Computed values

| Crystal | Space group | System | Functional | Remark | ΔE_f [eV/atom] | measured |
|---|---|---|---|---|---|---|
| orthorhombic Y3Au4Si4 | Immm, no. 71 | - | DFT (r2SCAN) | - | -0.8 | - |
| tetragonal FeRhPd | P4/nmm, no. 129 | - | hybrid DFT (HSE06) | doubtful: it includes the strain energy of another functional's geometry | -0.3 | - |
| orthorhombic Al7BSb8 | Imm2, no. 44 | - | PET-OMat-S (machine-learned potential) | - | 0.0 | - |
| monoclinic Y8FeGa2 | C2/m, no. 12 | - | MS0 | doubtful: it includes the strain energy of another functional's geometry | -0.2 | - |
| orthorhombic RuPdO4 | Cmmm, no. 65 | - | DFT (PBEsol) | - | -0.8 | - |
| rhombohedral SiSbSe3 | R-3, no. 148 | - | rev-vdW-DF2 | - | -0.3 | - |
| rhombohedral ordered InP0.8As0.2 | R-3m, no. 166 | - | DFT (PBEsol) | - | 0.0 | - |
| monoclinic WO3 | P21/c, no. 14 | - | r²SCAN+rVV10 | - | -2.3 | formation enthalpy = -840 kJ/mol (yellow, 298 K) |
| rhombohedral Zr2S3 | R-3, no. 148 | - | DFT (PBEsol) | - | -1.7 | - |
| hexagonal HfZr6In | P-6m2, no. 187 | - | PET-MAD-S 1.6 (machine-learned potential) | - | -0.1 | - |
| hexagonal NiSn3 | P63/m, no. 176 | - | hybrid DFT (HSE06) | doubtful: it includes the strain energy of another functional's geometry | 0.0 | - |
| tetragonal Ca4Mg | P-421c, no. 114 | - | DFT (LDA) | doubtful: it includes the strain energy of another functional's geometry | 0.1 | - |
| trigonal Mn2Rh3Sb | P-3m1, no. 164 | - | DFT (PBEsol) | - | -0.2 | - |
| monoclinic Ba5Ga2Bi5 | C2/m, no. 12 | - | DFT (r2SCAN) | - | -0.9 | - |
| tetragonal YTi2S4I | P4/mmm, no. 123 | - | DFT (LDA) | doubtful: it includes the strain energy of another functional's geometry | -1.5 | - |
| trigonal Ba8CaSe3Te6 | P31m, no. 157 | - | rev-vdW-DF2 | doubtful: it includes the strain energy of another functional's geometry | -1.9 | - |
| trigonal ZrNb2MoN4 | P3m1, no. 156 | - | optPBE-vdW | doubtful: it includes the strain energy of another functional's geometry | -1.1 | - |
| tetragonal AgInSn2 | P4/mmm, no. 123 | - | MS-B86bl | doubtful: it includes the strain energy of another functional's geometry | 0.0 | - |
| rhombohedral Sn6SiGe7 | R3m, no. 160 | - | SevenNet-l3i5+D3(BJ) (machine-learned potential) | - | 0.0 | - |
| orthorhombic ScSbTe3 | Pnma, no. 62 | - | DFT (r2SCAN) | - | -0.8 | - |
| tetragonal Pt4Ag5 | I4/mmm, no. 139 | - | DFT (PBEsol) | - | 0.0 | - |
| tetragonal Ti4Nb4Ir | I4/mmm, no. 139 | - | DFT (r2SCAN) | - | -0.2 | - |
| RhNi2Zn3 | P4/mmm | - | MACE-MPA-0 (machine-learned potential) | - | -0.3 | - |
| orthorhombic BaScAuTe3 | Cmcm, no. 63 | - | AM05 | - | -1.1 | - |
| orthorhombic UPb2 | Cmmm, no. 65 | - | DFT (PBEsol) | - | 0.3 | - |
| V4Pt5Pd | P4/mmm | - | SCAN | doubtful: it includes the strain energy of another functional's geometry | -0.7 | - |
| monoclinic ZrV2Te6 | C2/m, no. 12 | two-dimensional crystal, 1L | HSE06+D3(BJ) | doubtful: it includes the strain energy of another functional's geometry | -0.5 | - |
| VNbO4 | Cmm2 | - | DFT (r2SCAN) | - | -2.8 | - |
| monoclinic TaPdTe2 | P21/c, no. 14 | two-dimensional crystal, 1L | r²SCAN+D3(BJ) | - | -0.3 | - |
| Pd8CuAuIn6 | I4/mmm | - | OFR2 | doubtful: it includes the strain energy of another functional's geometry | -0.4 | - |
| BaSrCuO3 | C2/c | - | TM | doubtful: it includes the strain energy of another functional's geometry | -2.1 | - |
| orthorhombic Hg3S2Se | Cmc21, no. 36 | - | BEEF-vdW | doubtful: it includes the strain energy of another functional's geometry | 0.0 | - |